DFT results

double perovskite calcium magnesium tungstate, for T = 300 K | r2SCAN | lattice contribution to the thermal conductivity parallel to a 5.1 W/mK | κ_lat (b axis) 4.7 W/mK | κ_L,c 5.3 W/mK
stannous sulfide (space group P-1) | r2SCAN+rVV10 | gravimetric heat capacity at constant volume (298 K) 0.314 J/(g K)
HfSc2Ag2S6 (space group P-31m), conduction electrons | r2SCAN + SOC (remark: The undoped crystal's own electrons and holes change the coefficient by 10 μV/K or more up to 10¹⁸ per cm³ at 900 K, and the second set's often at heavier doping and lower temperature too. Those values hang on the gap, and on giving electrons and holes the same relaxation time. r2SCAN usually makes a gap too narrow. HSE06 gives these bands a gap of 1.82 eV) | thermopower at 600 K for a doping level of 1e+18 cm⁻³ -651 μV/K | thermopower at 600 K for a doping level of 1e+19 cm⁻³ -454 μV/K | thermopower at 600 K for a doping level of 1e+20 cm⁻³ -261 μV/K | thermopower at 600 K for a doping level of 1e+21 cm⁻³ -99 μV/K
SnIn2ZnSb4 (space group I-42m), conduction electrons | HSE06 + SOC | thermopower at room temperature for a doping level of 1e+18 cm⁻³ -86 μV/K | thermopower at room temperature for a doping level of 1e+19 cm⁻³ -84 μV/K | thermopower at room temperature for a doping level of 1e+20 cm⁻³ -50 μV/K